Relaxed structures from a DFT study of an ordered monolayer of the silanetriol C12H28O3Si (O-H* + R-Si(OH)3 → O-Si(OH)2R* + H2O, R = dodecyl) on hydroxylated rutile SnO2(110), with 4.7 terminal OH and 4.7 bridging OH per nm²

They can include metastable forms, forms that only their symmetry keeps from distorting, and reference structures, such as a clean host or a free molecule. Many lattices were held, and may come from another functional. Learned potentials proposed many of the starting structures, and made any amorphous part.

A slab (24 C, 64 H, 58 O, 2 Si and 24 Sn atoms), relaxed in rev-vdW-DF2 with the first 45 atoms held:
172
Lattice="7.8635 5.4987 0 -3.8451 5.4987 0 0 0 54" pbc="T T F"
H -3.019 5.641 1
H -0.397 7.474 1
H 2.224 9.307 1
O -0.925 6.793 1.441
O 1.696 8.625 1.441
O 4.318 10.458 1.441
H 0.099 5.422 1.69
H 2.72 7.255 1.69
H 5.341 9.088 1.69
O 0.629 4.676 2.104
O 3.25 6.509 2.104
O 5.871 8.342 2.104
O 0.581 1.953 3.237
O 3.203 3.786 3.237
O 5.824 5.619 3.237
Sn -1.187 7.276 3.388
Sn 1.434 9.109 3.388
Sn 4.056 10.941 3.388
Sn -0.587 3.626 3.462
Sn 2.034 5.459 3.462
Sn 4.655 7.292 3.462
O -1.748 5.299 3.633
O 0.873 7.132 3.633
O 3.495 8.965 3.633
O 0.795 4.442 4.742
O 3.417 6.274 4.742
O 6.038 8.107 4.742
O -0.051 0.072 5.446
O 2.571 1.905 5.446
O 5.192 3.737 5.446
O -1.353 4.724 6.709
Sn -2.531 6.41 6.744
O 1.268 6.557 6.709
Sn 0.09 8.243 6.744
O 3.89 8.39 6.709
Sn 2.711 10.076 6.744
Sn -1.915 2.737 6.799
Sn 0.706 4.57 6.799
Sn 3.328 6.403 6.799
O 0.138 2.592 6.854
O 2.76 4.425 6.854
O 5.381 6.258 6.854
O -3.81 5.448 8.051
O -1.189 7.281 8.051
O 1.433 9.114 8.051
O -1.958 2.821 8.871
O 0.65 4.655 8.879
O 3.262 6.476 8.871
Sn -0.015 0.029 10.124
Sn 2.61 1.85 10.141
O 0.56 2.009 10.065
Sn 5.22 3.689 10.127
O 3.169 3.829 10.062
O 5.789 5.669 10.08
Sn -0.607 3.693 10.217
O -1.801 5.368 10.233
Sn 1.989 5.505 10.212
Sn 4.611 7.355 10.175
O 3.432 9.04 10.221
O 0.822 7.203 10.25
O 3.358 6.343 11.506
O 5.978 8.192 11.49
O 0.743 4.545 11.57
O -0.086 0.165 12.2
O 2.53 1.975 12.235
O 5.108 3.806 12.226
O 3.808 8.466 13.213
O -1.385 4.824 13.401
Sn 3.878 2.811 13.55
Sn 6.517 4.651 13.472
O 1.213 6.625 13.537
Sn 5.873 8.343 13.544
Sn 1.265 0.984 13.554
Sn 3.281 6.496 13.574
O 0.064 2.637 13.686
Sn 0.644 4.639 13.731
O 5.349 6.318 13.72
O 2.743 4.513 13.818
O -1.197 7.301 14.886
O 1.444 9.164 14.937
O 4.053 10.893 14.872
H 2.001 8.427 15.338
H 4.602 10.135 15.292
O 3.266 7.152 15.535
O 5.42 8.72 15.511
H 4.624 8.131 15.661
H 2.415 2.226 15.822
O 0.459 4.645 15.766
H -1.216 2.393 16.335
H 4.428 4.864 16.646
O -0.327 2.162 16.717
H 0.894 6.016 16.684
Si 0.522 3.531 17.005
O 2.095 2.927 17.091
Si 3.012 6.63 17.086
O 3.675 5.092 17.231
H 2.767 3.65 17.254
O 1.399 6.596 17.325
H 3.76 8.844 17.867
H -2.061 4.576 17.974
H -1.149 6.076 18.171
C 3.79 7.821 18.289
H 4.863 7.561 18.372
C 0.005 4.284 18.633
C -1.314 5.08 18.617
H 1.13 8.19 18.911
H 0.81 4.891 19.078
H -0.118 3.399 19.288
H 7.771 5.521 19.352
H 5.81 4.148 19.477
C 3.122 7.828 19.68
C 1.787 8.577 19.707
H 0.747 1.513 19.782
C -1.897 5.227 20.026
H 2.96 6.788 20.027
C 0.606 0.461 20.091
H 2.9 3.074 20.254
H 3.813 8.283 20.412
H -2.022 4.214 20.46
H 3.578 4.634 20.744
H -1.16 5.742 20.674
H 5.779 6.087 20.859
C 3.51 3.567 21.037
C 1.064 8.45 21.046
H -1.336 2.121 21.333
H 0.978 7.376 21.306
C -0.018 0.404 21.488
H 0.777 3.544 21.638
C 6.462 6.547 21.602
H 3.924 10.34 21.801
H 1.669 8.91 21.851
H 1.449 5.112 22.098
H 0.668 0.88 22.214
C 2.805 3.451 22.388
C 1.4 4.047 22.403
H 3.784 6.507 22.376
H 2.75 2.381 22.677
H 4.466 8.067 22.851
H -1.31 4.05 23.003
C 5.853 6.41 23.002
C 4.444 6.992 23.121
H 3.422 3.942 23.166
H 5.827 5.338 23.282
H -0.629 5.614 23.461
H 6.518 6.899 23.74
C 0.711 3.945 23.765
C -0.691 4.551 23.773
H 1.773 6.979 23.827
H 0.654 2.88 24.066
H 4.459 10.069 24.324
H 2.462 8.514 24.367
H 1.336 4.444 24.531
C 3.822 6.836 24.511
C 2.416 7.433 24.607
H 3.783 5.761 24.775
H -2.722 6.136 24.766
C -1.402 4.466 25.124
C -2.801 5.083 25.096
H 4.478 7.312 25.266
H -0.306 7.472 25.274
H -1.472 3.406 25.437
H 4.269 3.48 25.869
H -0.791 4.973 25.896
C 1.752 7.251 25.972
C 0.365 7.891 26.042
H 1.678 6.171 26.199
H 7.171 5.457 26.372
C 4.337 10.522 26.439
H 2.401 7.683 26.755
H 4.232 9.48 26.787
H -0.109 7.734 27.024
H -2.972 5.578 27.214

A slab (12 H, 54 O and 24 Sn atoms), relaxed in rev-vdW-DF2 with the first 45 atoms held:
90
Lattice="7.8635 5.4987 0 -3.8451 5.4987 0 0 0 54" pbc="T T F"
H -3.019 5.641 1
H -0.397 7.474 1
H 2.224 9.307 1
O -0.925 6.793 1.441
O 1.696 8.625 1.441
O 4.318 10.458 1.441
H 0.099 5.422 1.69
H 2.72 7.255 1.69
H 5.341 9.088 1.69
O 0.629 4.676 2.104
O 3.25 6.509 2.104
O 5.871 8.342 2.104
O 0.581 1.953 3.237
O 3.203 3.786 3.237
O 5.824 5.619 3.237
Sn -1.187 7.276 3.388
Sn 1.434 9.109 3.388
Sn 4.056 10.941 3.388
Sn -0.587 3.626 3.462
Sn 2.034 5.459 3.462
Sn 4.655 7.292 3.462
O -1.748 5.299 3.633
O 0.873 7.132 3.633
O 3.495 8.965 3.633
O 0.795 4.442 4.742
O 3.417 6.274 4.742
O 6.038 8.107 4.742
O -0.051 0.072 5.446
O 2.571 1.905 5.446
O 5.192 3.737 5.446
O -1.353 4.724 6.709
Sn -2.531 6.41 6.744
O 1.268 6.557 6.709
Sn 0.09 8.243 6.744
O 3.89 8.39 6.709
Sn 2.711 10.076 6.744
Sn -1.915 2.737 6.799
Sn 0.706 4.57 6.799
Sn 3.328 6.403 6.799
O 0.138 2.592 6.854
O 2.76 4.425 6.854
O 5.381 6.258 6.854
O -3.81 5.448 8.051
O -1.189 7.281 8.051
O 1.433 9.114 8.051
O -1.937 2.769 8.873
O 0.686 4.602 8.874
O 3.309 6.43 8.875
O 0.566 1.978 10.139
Sn -3.838 5.49 10.13
Sn -1.22 7.326 10.131
Sn 1.399 9.162 10.131
Sn -0.608 3.663 10.202
O 3.185 3.819 10.158
O -1.785 5.347 10.164
Sn 2.005 5.505 10.204
O 5.807 5.651 10.161
O 0.83 7.186 10.152
Sn 4.626 7.336 10.201
O 3.449 9.016 10.151
O 0.693 4.596 11.523
O 3.295 6.451 11.529
O 5.924 8.269 11.52
O -3.807 5.45 12.219
O -1.198 7.294 12.22
O 1.427 9.119 12.224
O 0.148 2.562 13.355
O 2.818 4.443 13.544
O 5.344 6.211 13.509
Sn -2.52 6.398 13.529
Sn 0.091 8.237 13.527
Sn 2.715 10.079 13.522
Sn -1.89 2.712 13.61
Sn 0.728 4.533 13.619
Sn 3.3 6.447 13.626
O 1.206 6.531 13.582
O 3.932 8.442 13.598
O -1.352 4.731 13.727
O -0.076 0.112 14.92
O 2.544 1.947 14.921
O 1.476 9.06 14.929
H -0.603 0.874 15.346
H 2.015 2.715 15.344
H 2.002 8.327 15.378
O -1.517 2.354 15.598
O 1.04 4.122 15.601
O 3.152 6.815 15.63
H 0.195 3.819 16.003
H 2.663 6.086 16.069
H 5.505 7.65 16.063
